Computed values

formula; symmetry; case; method; remark; result
baddeleyite (zirconium dioxide); -; Ga_Zr center, spin magnetic moments of 2 and 1 μB in charge states +1 and 0, respectively, metastable in charge state +1; HSE06; "the same atoms are lower as another defect; such values missed their lab check"; "effective vibrational energy ħΩ of the charge +1 state along the +1/0 configuration coordinate 31 meV; relaxation energy in charge state 0, from the equilibrium geometry of charge state +1 1.23 eV; electron–phonon coupling strength (Huang–Rhys factor) in charge state 0, from the geometry of charge state +1 30; effective vibrational energy ħΩ of the charge 0 state along the +1/0 configuration coordinate 36 meV; full width at half maximum of the emission band at 0 K for electron capture at charge +1 0.57 eV"
IGZO; P2/m; Hf_In–O_i, cation-ordered model, 6-fold O-coordinated In site, mean neighbour distance 2.19 Å, spin moment 1 μB at charge +2 and 0 μB at charge +1; HSE06; such values missed their lab check; "effective vibrational energy ħΩ of the charge +2 state along the +2/+1 configuration coordinate 27 meV; relaxation energy in charge state +1, from the equilibrium geometry of charge state +2 1.52 eV; electron–phonon coupling strength (Huang–Rhys factor) in charge state +1, from the geometry of charge state +2 44; effective vibrational energy ħΩ of the charge +1 state along the +2/+1 configuration coordinate 31 meV; full width at half maximum of the emission band at 0 K for electron capture at charge +2 0.55 eV"
bixbyite yttria; -; Ca_Y center, Y sublattice position coordinated by 6 O atoms, mean separation 2.28 Å, total spin magnetization 1 μB (charge state 0), 0 μB (charge state -1); HSE06; "the same atoms are lower as another defect; such values missed their lab check"; "effective vibrational energy ħΩ of the charge 0 state along the 0/-1 configuration coordinate 29 meV; relaxation energy in charge state -1, from the equilibrium geometry of charge state 0 1.26 eV; electron–phonon coupling strength (Huang–Rhys factor) in charge state -1, from the geometry of charge state 0 31; effective vibrational energy ħΩ of the charge -1 state along the 0/-1 configuration coordinate 35 meV; full width at half maximum of the emission band at 0 K for electron capture at charge 0 0.56 eV"
monoclinic hafnia; P21/c; Al_Hf–Al_Hf, total magnetic moment 2 μB for q = +2 and 1 μB for q = +1; HSE06; "the same atoms are lower as another defect; such values missed their lab check"; "effective vibrational energy ħΩ of the charge +2 state along the +2/+1 configuration coordinate 30 meV; relaxation energy in charge state +1, from the equilibrium geometry of charge state +2 1.45 eV; electron–phonon coupling strength (Huang–Rhys factor) in charge state +1, from the geometry of charge state +2 41; effective vibrational energy ħΩ of the charge +1 state along the +2/+1 configuration coordinate 31 meV; full width at half maximum of the emission band at 0 K for electron capture at charge +2 0.54 eV"
gallium(III) arsenide; -; Ga_As center, total magnetic moment 3 μB for q = +1 and 2 μB for q = 0; r2SCAN; "the spin is unsure; one charge would lose its carrier to a band; such values missed their lab check"; "effective vibrational energy ħΩ of the charge +1 state along the +1/0 configuration coordinate 15 meV; relaxation energy in charge state 0, from the equilibrium geometry of charge state +1 0.22 eV; electron–phonon coupling strength (Huang–Rhys factor) in charge state 0, from the geometry of charge state +1 11; effective vibrational energy ħΩ of the charge 0 state along the +1/0 configuration coordinate 19 meV; full width at half maximum of the emission band at 0 K for electron capture at charge +1 0.16 eV"
gallium(III) nitride; -; Cd_Ga–Cd_Ga, total magnetic moment 3 μB for q = +1 and 2 μB for q = 0; DD-r2SCAN; "the spin is unsure; such values missed their lab check"; "effective vibrational energy ħΩ of the charge +1 state along the +1/0 configuration coordinate 29 meV; relaxation energy in charge state 0, from the equilibrium geometry of charge state +1 0.41 eV; electron–phonon coupling strength (Huang–Rhys factor) in charge state 0, from the geometry of charge state +1 9.2; effective vibrational energy ħΩ of the charge 0 state along the +1/0 configuration coordinate 35 meV; full width at half maximum of the emission band at 0 K for electron capture at charge +1 0.35 eV"
ordered Hf0.5Zr0.5O2; Pc; Sc_Hf center, total magnetic moment 1 μB for q = 0 and 0 μB for q = -1; DD-r2SCAN; "the same atoms are lower as another defect; such values missed their lab check"; "effective vibrational energy ħΩ of the charge 0 state along the 0/-1 configuration coordinate 32 meV; relaxation energy in charge state -1, from the equilibrium geometry of charge state 0 1.35 eV; electron–phonon coupling strength (Huang–Rhys factor) in charge state -1, from the geometry of charge state 0 34; effective vibrational energy ħΩ of the charge -1 state along the 0/-1 configuration coordinate 35 meV; full width at half maximum of the emission band at 0 K for electron capture at charge 0 0.57 eV"
hafnium orthosilicate; I41/amd; Sn_Hf center, total magnetic moment 1 μB for q = +1 and 0 μB for q = 0; DD-r2SCAN; such values missed their lab check; "effective vibrational energy ħΩ of the charge +1 state along the +1/0 configuration coordinate 30 meV; relaxation energy in charge state 0, from the equilibrium geometry of charge state +1 1.69 eV; electron–phonon coupling strength (Huang–Rhys factor) in charge state 0, from the geometry of charge state +1 45; effective vibrational energy ħΩ of the charge 0 state along the +1/0 configuration coordinate 33 meV; full width at half maximum of the emission band at 0 K for electron capture at charge +1 0.62 eV"
beta-gallium(III) oxide; C2/m; K_Ga center, Ga sublattice position coordinated by 6 O atoms, mean separation 2.00 Å, total spin magnetization 1 μB (charge state +1), 0 μB (charge state 0); r2SCAN; "the same atoms are lower as another defect; such values missed their lab check"; "effective vibrational energy ħΩ of the charge +1 state along the +1/0 configuration coordinate 29 meV; relaxation energy in charge state 0, from the equilibrium geometry of charge state +1 1.14 eV; electron–phonon coupling strength (Huang–Rhys factor) in charge state 0, from the geometry of charge state +1 26; effective vibrational energy ħΩ of the charge 0 state along the +1/0 configuration coordinate 37 meV; full width at half maximum of the emission band at 0 K for electron capture at charge +1 0.57 eV"
sapphire (aluminum oxide); -; In_Al center, total magnetic moment 1 μB for q = +1 and 0 μB for q = 0; HSE06; such values missed their lab check; "effective vibrational energy ħΩ of the charge +1 state along the +1/0 configuration coordinate 49 meV; relaxation energy in charge state 0, from the equilibrium geometry of charge state +1 1.39 eV; electron–phonon coupling strength (Huang–Rhys factor) in charge state 0, from the geometry of charge state +1 20; effective vibrational energy ħΩ of the charge 0 state along the +1/0 configuration coordinate 63 meV; full width at half maximum of the emission band at 0 K for electron capture at charge +1 0.81 eV"
tetragonal SrTiO3; I4/mcm; Zn on Ti's site, net spin 1 μB at charge -1 and 0 μB at charge -2; DD-r2SCAN; "one charge is never the lowest (negative U); depends on the cell's size; may include a distortion of the host itself; such values missed their lab check"; "effective vibrational energy ħΩ of the charge -1 state along the -1/-2 configuration coordinate 25 meV; relaxation energy in charge state -2, from the equilibrium geometry of charge state -1 1.42 eV; electron–phonon coupling strength (Huang–Rhys factor) in charge state -2, from the geometry of charge state -1 45; effective vibrational energy ħΩ of the charge -2 state along the -1/-2 configuration coordinate 27 meV; full width at half maximum of the emission band at 0 K for electron capture at charge -1 0.57 eV"
zinc(II) selenide; -; Au_Zn center, total magnetic moment 2 μB for q = +1 and 1 μB for q = 0; DD-r2SCAN; such values missed their lab check; "effective vibrational energy ħΩ of the charge +1 state along the +1/0 configuration coordinate 7 meV; relaxation energy in charge state 0, from the equilibrium geometry of charge state +1 0.19 eV; electron–phonon coupling strength (Huang–Rhys factor) in charge state 0, from the geometry of charge state +1 22; effective vibrational energy ħΩ of the charge 0 state along the +1/0 configuration coordinate 6 meV; full width at half maximum of the emission band at 0 K for electron capture at charge +1 0.11 eV"
indium(III) phosphide; -; Ge_P center, total magnetic moment 1 μB for q = 0 and 0 μB for q = -1; DD-r2SCAN; such values missed their lab check; "effective vibrational energy ħΩ of the charge 0 state along the 0/-1 configuration coordinate 13 meV; relaxation energy in charge state -1, from the equilibrium geometry of charge state 0 0.19 eV; electron–phonon coupling strength (Huang–Rhys factor) in charge state -1, from the geometry of charge state 0 10; effective vibrational energy ħΩ of the charge -1 state along the 0/-1 configuration coordinate 17 meV; full width at half maximum of the emission band at 0 K for electron capture at charge 0 0.16 eV"